At the DFT-r2SCAN level, tetragonal PtY₄ (I4/m) shows a bulk elastic modulus of 54 GPa.

At the r²SCAN+rVV10 level, rhombohedral GaLaPo₂ (R3̄m) shows an energy above hull (E_hull) of 136 meV atom⁻¹, a cohesive energy (E_coh) of 3.94 eV/atom, a mass density of 7.27 g cm⁻³ and a formation energy per atom including spin-orbit coupling of -0.809 eV/atom.